First-principles data

otherwise hydrogen-terminated Si(110) surface, cell's unreacted Si-H bonds (8, held in place) around the step SiH3Cl(g) → SiH3* + Cl* (at two bonded surface atoms (bare Si and bare Si)), computational cell 1.3 nm² in area by PBEsol Born charges (remark: not checked against measurements; the product may have lower forms; rough, from few k-points) → summed IR stretch intensity (after the step, E ⊥ surface) 43 km/mol
α-cristobalite SiO2(101) with 4.9 single silanols per nm², cell's unreacted O-H bonds (3, held in place) around the step O-HfCl3* + N2H4 → O-HfCl2(NHNH2)* + HCl (earlier: HfCl4 binds at O-H and loses Cl as HCl), 1.6 nm² cell by PBEsol Born charges (remark: not checked against measurements; rough, from few k-points) → total IR absorption intensity of these bonds' stretches in the step's initial state (E-field along the surface normal) 29 km/mol
Ge(001)-(2×1):H surface, cell's unreacted Ge-H bonds (14, held in place) around the step H* + H* → H2(g) (with both atoms from the first of two neighbouring top atoms that aren't dimerised (GeH-H and GeH-H); each site atom also has an outer H), computational cell 2.6 nm² in area by PBEsol Born charges (remark: not checked against measurements; rough, from few k-points) → total IR absorption intensity of these bonds' stretches in the step's initial state (E-field along the surface normal) 341 km/mol
hydroxylated α-Al2O3(0001), with 15.3 bridging OH per nm², cell's unreacted O-H bonds (16, held in place) around the step O-H* + SiMe3Cl → O-SiMe3* + HCl, 1.4 nm² cell by PBEsol Born charges (remark: not checked against measurements; rough, from few k-points) → total IR absorption intensity of these bonds' stretches in the step's initial state (E-field along the surface normal) 97 km/mol